First-principles data

compound & system & method & remark & energy of the crystal that it was cut from relative to the bulk monoclinic (P21/c) phase [meV per cation] \\
\hline
free-standing HfO$_2$ slab (parent phase: polar orthorhombic Pca21, orientation: (101), cation layers: 8) & P ∥ c, 3 × (O → 2 F) per face, 36 Å² cell & LDA on r2SCAN+rVV10 geometries & not checked against measurements & 48.6 \\
free-standing ZrO$_2$ slab (parent phase: polar orthorhombic Pca21, orientation: (111), cation layers: 5) & P ∥ c, 2 × (O → 2 F) per face, 46 Å² cell & r2SCAN on r2SCAN+rVV10 geometries & not checked against measurements & 50.0 \\
unsupported (110) nanosheet comprising 6 cationic layers of t-Hf$_{0.5}$Zr$_{0.5}$O$_2$ (P42/nmc) & indexed on a 3.6 × 3.6 × 5.2 Å cell, Hf and Zr in alternate planes, 2×1 cell, bare, held to its symmetry & HSE06 on r2SCAN+rVV10 geometries & not checked against measurements & 124.8 \\